Computed values

[MACE-MPA-0 (machine-learned potential)] Zr₂Al in I4/mcm, uniaxially strained by +4.5% along [100]: E(ε) − E(0) = 0.295 meV atom⁻¹, axial stress under uniaxial loading (tensile positive) = 0.425 GPa
[MEAM (force field)] Cu3Au-type PtCu₃, uniaxially strained by +3% along [110]: E(ε) − E(0) = 4.093 meV atom⁻¹, axial stress under uniaxial loading (tensile positive) = 3.226 GPa
[LDA] 2H-SiC, shear strain of +3% between the [11̄00] and [0001] directions: E(ε) − E(0) = 4.431 meV atom⁻¹, shear stress = 4.614 GPa
[PET-OMat-S (machine-learned potential)] ScInAl2N4 in C2/m, +1.6% biaxial strain in the (100) plane, other dimensions held: E(ε) − E(0) = 7.997 meV atom⁻¹, mean biaxial stress (tension positive) = 7.538 GPa